First-principles data

DFT-PBEsol run on CaI2 (space group Pnnm), (001) surface, 6.8 Å film finished: conduction band minimum below the vacuum level = 2.40 eV
DFT-PBEsol run on molybdomenite (PbSeO₃), (001) surface plane, slab thickness = 19.2 Å (remark: doubtful: it includes the strain energy of another functional's geometry) finished: surface energy γ = 0.21 J m-2
DFT (r2SCAN) run on Mo₃CrN₄ (11-20) surface (space group P-6m2), slab thickness = 5.6 Å (remark: doubtful) finished: N(E) within ~0.2 eV of E_F = 0.523 states/eV per atom
DFT (LDA) run on t-ZrO₂ (100) surface, slab thickness = 9.0 Å (remark: doubtful: it includes the strain energy of another functional's geometry) finished: surface energy γ = 1.77 J m-2 [experiment: ZrO2 (tetragonal, P42/nmc): mean surface energy 0.9 J/m² (nanostructure, surface enthalpy, nanocrystalline samples, area from XRD crystallite size, oxide melt solution calorimetry)]
PBE0@PBE run on CaPbTe₂ (11-20) surface (space group R-3m), slab thickness = 9.0 Å finished: theoretical direct gap E_g,dir = 2.902 eV
DFT-PBEsol run on TiMoN (space group I4₁md) finished: cell volume per atom = 11.8 Å^3/atom
DFT-PBEsol run on rock-salt ZrN (001) surface (space group Fm-3m), slab thickness = 18.2 Å finished: N(E) within ~0.2 eV of E_F = 0.315 states/eV per atom
DFT (LDA) run on Zr2Se3S (space group Cm) finished: formation enthalpy = -1.49 eV atom⁻¹
DFT-PBE run on In₂GaAlO₆ (space group P-6m2), neutral Ga antisite on the In site, 30-atom supercell finished: average nearest-neighbor outward relaxation at the defect site = -0.129 Å, maximum displacement of a host atom from its unrelaxed position = 0.131 Å
WC run on CoAg (space group P-6m2) finished: total magnetic moment per atom = 0.85 μB/atom
DFT-PBE run on HfZrWN₃ (010) surface (space group Imm2), slab thickness = 8.9 Å finished: surface energy γ = 1.23 J m-2
DFT (r2SCAN) run on VMoN₂ (space group P-3m1) finished: unit-cell edge length a = 2.805 Å, cell parameter along the c axis = 5.469 Å